Compound	Symmetry	Case	Theory	Remark	A in the step energy per length β(w) = β0 + A/w² (w = terrace width) [meV Å]
tungsten	Im-3m, No. 229	[1-10] step on the (110) surface, not reconstructed, height of one monolayer	PBEsol	not checked against measurements; not resolved from the numerical error	-157
tantalum metal	Im-3m, No. 229	[1-10] step on the (110) surface, not reconstructed, height of one monolayer	LDA on rescaled PBEsol geometries	not checked against measurements; not resolved from the numerical error	10